Computed values

optB88-vdW//rev-vdW-DF2 predicts that the reaction Mo(C2H5)Cp2Cl* → Mo(C2H4)Cp2Cl* + H* on Mo(110) (remark: the same calculation in rev-vdW-DF2 missed its lab check; the barrier may be far too high, as the path may not begin at the reactant's lowest pose; only an estimate, as no saddle converged) has a transition-state energy relative to the adsorbed reactant of 0.54 eV.